First-principles data

GdPtP (space group P-6m2) / r²SCAN (remark: metallic, and in good metals electrons carry most of the heat) / B/G ratio 2.54 / P-wave velocity VP 4.33 km/s / transverse acoustic velocity 2.20 km/s / Debye velocity 2.47 km/s / Debye characteristic temperature 273 K / glass limit of κ_lat 0.67 W m-1 K-1
Ti₂RhIr (space group Cmmm) / r²SCAN (remark: metallic, and in good metals electrons carry most of the heat) / B/G ratio 3.05 / P-wave velocity VP 5.44 km/s / transverse acoustic velocity 2.60 km/s / Debye velocity 2.92 km/s / Debye characteristic temperature 354 K / glass limit of κ_lat 0.98 W m-1 K-1
Zr₃Se₂ (space group I4/mmm) / r2SCAN+rVV10 (remark: metallic, and in good metals electrons carry most of the heat) / B/G ratio 1.39 / P-wave velocity VP 4.59 km/s / transverse acoustic velocity 2.79 km/s / Debye velocity 3.08 km/s / Debye characteristic temperature 329 K / glass limit of κ_lat 0.73 W m-1 K-1
MnPd₃Cu₂ (space group P-3m1) / r²SCAN (remark: metallic, and in good metals electrons carry most of the heat) / B/G ratio 3.17 / P-wave velocity VP 4.77 km/s / transverse acoustic velocity 2.25 km/s / Debye velocity 2.53 km/s / Debye characteristic temperature 315 K / glass limit of κ_lat 0.90 W m-1 K-1